monoclinic gallium oxide, substitutional Br on the O site, on the 4i site with 3 Ga neighbours at a mean 1.91 Å, with the pure elements as reservoirs | rev-vdW-DF2 with HSE06 band edges (remark: not converged with the cell's size; not checked against measurements) | E$_{form}$ (E$_F$ at midgap) 3.24 eV | energetically most favorable charge state, Fermi level halfway between VBM and CBM 1 e
interstitial H in amorphous In-Ga-Sn-Zn oxide (In:Ga:Sn:Zn = 2:1:1:2), charge -1, as a hydroxyl whose O is bonded to Zn at 1.94 Å, Zn at 2.02 Å, In at 2.64 Å, with the next O 1.92 Å from H | r2SCAN meta-GGA (remark: a learned potential made the glass; this method's wavenumbers just missed their lab check) | O-H stretching frequency in the harmonic approximation 3512 cm⁻¹ | O–H distance 0.974 Å | H Bader charge 0.57 e
monoclinic hafnium oxide, substitutional Ti on the Hf site, net spin 1 μB at charge +1 and 0 μB at charge 0 | HISS + one-dimensional multiphonon theory with HSE06 coupling (remark: the host also self-traps holes; from an extrapolated curve; near or past the s-wave limit, so it only shows fast capture; such values missed their lab check badly, and real capture can be far faster) | direct multiphonon hole capture cross-section at 300 K, charge state 0 1.2e-14 cm²
an extra B atom in amorphous Ta2N, in one cell, at the highest saddle of the easiest endless path, with nearby atoms N 1.61, Ta 2.30, Ta 2.39, Ta 2.49, Ta 2.67, Ta 2.68 Å away, without zero-point energy | RPBE on rescaled r2SCAN geometries (remark: not checked against measurements; for H in metallic glasses such barriers are mostly above the measured ones; a learned potential made the glass) | activation energy of permeation (per atom, from α-rhombohedral B) 1.42 eV | E$_a$ for diffusion 3.04 eV
Lu-doped m-ZrO$_2$ (P21/c), 12.5 cat% Lu, with 3.12% compensating O vacancies, stress-free, one quasi-random Zr28Lu4O62 cell | r2SCAN meta-GGA (remark: not checked against measurements) | direction-averaged optical permittivity 4.69
SnO2 (P42/mnm) with Nb on 2.08% of the Sn sites (5.7×10²⁰ cm⁻³), periodic array of neutral dopants, at the undoped r2SCAN lattice, no spin-orbit coupling | LAK on r2SCAN geometries (remark: the same calculation in HSE06 missed its lab check; dopant states pin the Fermi level, so the carrier count is an estimate) | shift of the absorption onset to higher energy on filling the rigid bands of the undoped host with as many electrons 0.834 eV | rigid-band electron optical effective mass of the undoped host at equal carrier density 0.331 mₑ | unscreened plasma frequency ħω_p (rigid-band model of the undoped host, same electron density) 1.33 eV
[1-100](11-24) symmetric tilt GB (tilt axis, then GB plane) in hcp Ru | r2SCAN meta-GGA | minimum Ru-Ru distance 2.32 Å
GaN(0001) with 75% of the surface Ga atoms terminated by OH and 25% by H$_2$O, after replacement of 2.9 OH/nm² with Cl, reaction OH(surface) + 1/2 Cl2(g) → Cl(surface) + 1/2 O2(g) + 1/2 H2(g), 1.05 nm² cell | rev-vdW-DF2//r2SCAN+rVV10 (remark: not checked against measurements; the polar slab has an unscreened field; the starting surface has a lower form) | mean energy change of the reaction on going from zero to this coverage 1.03 eV
an O vacancy in a stack of amorphous HfO2 between TaN(001) electrodes with 4.8 more O per nm², 8.1 Å from the electrode's outer plane at interface 2, in the amorphous HfO2, at a site bonded to 3 Hf, 8.0×10¹³ per cm² | r2SCAN meta-GGA (remark: one site in one model; only metastable here; another charge is nearly as low) | defect charge q for the Fermi level at that of the electrode 0.00 e | number of electrons donated to the metal gate by the defect, Bader partitioning -0.03 | shortest Hf-Hf distance across the vacancy 3.32 Å
β-Si3N4(0001) with 6.0 NH2 and 6.0 NH per nm², reaction Hf-N-H* + Si2Cl6 → Hf-N-Si(SiCl3)Cl2* + HCl (next cycle's ligand exchange; following N-H* + HfCl4 → N-HfCl3* + HCl and then N-HfCl3* + NH3 → N-HfCl2(NH2)* + HCl and then N-HfCl2(NH2)* + NH3 → N-HfCl(NH2)2* + HCl and then N-HfCl(NH2)2* + NH3 → N-Hf(NH2)3* + HCl; the grafted Hf is bonded to one N and two NH2 of the surface; SiCl3 = trichlorosilyl), 1.50 nm² cell | ωB97M-V//r2SCAN+rVV10 (remark: r2SCAN+rVV10 missed its lab check on barriers; a higher saddle may lie on the way; a lower path may exist) | E$_a$ (relative to the adsorbed state) 0.57 eV | transition-state energy relative to the separated reactants -1.37 eV | reverse barrier relative to an intermediate state 0.10 eV | overall energy barrier including desorption (largest rise from any state to a later one) 1.20 eV
a-InGaZnO (In:Ga:Zn = 1:4:1), Ga atom (neighbours O at 1.89, 1.91, 1.92, 1.94 and 2.20 Å; nearest metal Ga at 3.00 Å; 2.07 Å from the defect) at an O vacancy (charge +2; the missing O was bonded to 1 In and 2 Ga; nearest metals Ga at 2.1 Å, Ga at 2.3 Å, Ga at 2.5 Å, In at 2.9 Å and Ga at 2.9 Å) | LAK on r2SCAN geometries (remark: such values missed their lab check; a learned potential made the glass) | ⁷¹Ga NMR quadrupolar coupling parameter C_Q 18.6 MHz | electric field gradient asymmetry parameter 0.80
non-crystalline TiO$_2$, reaction Ti-O + H2O → Ti-OH + H-O of one molecule with one Ti-O bond, at one 1.88 Å bond picked for a low transition state, with the attacked Ti bonded to 5 O, and the leaving O to 3 Ti at angles of 101° and 127° to the bond, in the product | r2SCAN+rVV10 (remark: a learned potential made the glass; other bonds change too; the attacked bond doesn't fully break) | Ti–O distance (attacked atom to leaving atom) 2.06 Å | distance from the molecule-derived O to the attacked Ti site 1.97 Å | distance between the O of the molecule and the transferred H 2.11 Å | distance between the leaving-group oxygen and the transferring hydrogen 0.98 Å
unimolecular decomposition of the free IrI(CO) cation to I + Ir(CO)⁺ | ωB97M-V//ωB97X-D3(BJ) (remark: not checked against measurements) | 0 K dissociation energy 1.98 eV
gas-phase ion-pair formation e⁻ + TeH(NEtMe) → Te(NEtMe)⁺ + H⁻ + e⁻ | ωB97M-V//ωB97X-D3(BJ) (remark: not checked against measurements; a ground state's spin is unsure; spin-contaminated) | thermochemical onset at 0 K 9.16 eV
TiO$_2$:Al (rutile, 2 Al_Ti + 1 V_O in 16 f.u.), lowest arrangement found, (100) film at +1% biaxial strain, space group P1, the ideal rutile cell's axes | DFT-LDA (remark: not checked against measurements; the rutile cell can't hold a distortion that may lower it; undoped rutile TiO2 comes out much too soft; includes local shifts around the defects) | mean Ti polar displacement ⟨u$_a$⟩ 0.034 Å | mean Ti polar displacement ⟨u$_b$⟩ 0.036 Å | avg. Ti polar shift ∥ c 0.017 Å
the gas-phase reaction SnCl3(dmae) → SnCl3 + dmae, dmae: 2-dimethylaminoethoxo | a collision-limit estimate on ωB97M-V//PBE0-D3(BJ) (remark: not checked against measurements) | log₁₀ of the upper-bound high-pressure-limit rate coefficient in s⁻¹ at 200 °C -19.0 | log₁₀ of the upper-bound high-pressure-limit rate coefficient in s⁻¹ at 300 °C -12.1 | log₁₀ of the upper-bound high-pressure-limit rate coefficient in s⁻¹ at 400 °C -7.2
wurtzite Al0.67Sc0.33N with B on 16.7% of the cation sites, (0001) film at -2% biaxial strain, one quasi-random Al24Sc16B8N48 cell, uniform polarization reversal through the layered hexagonal structure | r2SCAN+rVV10 | saddle-point volume per cation site 20.55 Å³ | transition-state c/a ratio 1.513 | computed E$_{gap}$ (at the transition state) 1.8 eV
BH$_3$(NH$_3$) → BH$_3$ + NH$_3$ (gas phase) | r2SCAN-D4//ωB97X-D3(BJ) (remark: not checked against measurements) | bond dissociation energy D_0 1.24 eV
gas-phase dissociative electron attachment e⁻ + AlMe2(NEtMe) → AlMe2 + NEtMe⁻ | CCSD(T)//ωB97X-D3(BJ) (remark: not checked against measurements) | thermochemical onset at 0 K 3.50 eV
an isolated pair of neutral Na and Fe atoms, lowest electronic state found, relative to the separate atoms | scalar-relativistic r2SCAN (remark: not checked against measurements) | pair potential V(r) at r = 1.6 Å 3.793 eV | pair potential V(r) at r = 1.8 Å 1.447 eV | pair potential V(r) at r = 2 Å 0.263 eV | pair potential V(r) at r = 2.2 Å -0.348 eV | pair potential V(r) at r = 2.4 Å -0.629 eV
zinc blende gallium arsenide (No. 216), substitutional B on the Ga site, in its lowest form at each charge | HSE06 hybrid DFT | ΔE^f (q = 0, hydrostatic, ΔV/V$_0$ = -1.5%) -156 meV | ΔE^f (q = 0, hydrostatic, ΔV/V$_0$ = +1.5%) 150 meV | formation energy at -2% (001) biaxial strain relative to the unstrained crystal, q = 0 -240 meV | formation energy at +2% (001) biaxial strain relative to the unstrained crystal, q = 0 230 meV | formation energy change ΔE$_{form}$ of the defect in charge state 0 (uniaxial stress ∥ [110], -1% strain) -58 meV | formation energy change ΔE$_{form}$ of the defect in charge state 0 (uniaxial stress ∥ [110], +1% strain) 57 meV
orthorhombic disilicon dinitride oxide (No. 36), complex formed by substitutional F on the O site and H in an interstitial position, charge -2, C1 symmetry, local vibrational mode: the only one, mainly a stretch of Si-H | r2SCAN meta-GGA (remark: the structure may be metastable in r2SCAN) | fraction of the mode's kinetic energy localized on the defect's H atom 0.97 | kinetic energy fraction of the mode localized on a Si neighbor at 1.56 Å from the defect H 0.02
Si(110) terminated by one H atom per outermost Si atom, reaction Si-H* + HfCl4 → Si-HfCl3* + HCl (ligand exchange on a hydrogen-ended surface), 1.25 nm² cell | transition-state theory on rev-vdW-DF2//r2SCAN+rVV10 (remark: not checked against measurements) | log10(k/s⁻¹) from the adsorbed state at 300 °C -4.9 | log10(k/s⁻¹) from the adsorbed state at 400 °C -2.2
wurtzite GaN with Zn on 6.25% of the cation sites and compensating vacancies on 2.08% of the N sites, stress-free, one quasi-random Ga45Zn3N47 cell, single domain | GGA-PBEsol (remark: not checked against measurements) | piezoelectric tensor element e33 0.78 C m⁻² | piezoelectric tensor element e31 -0.41 C m⁻² | piezoelectric tensor element e15 -0.29 C m⁻² | e31,f -0.60 C m⁻²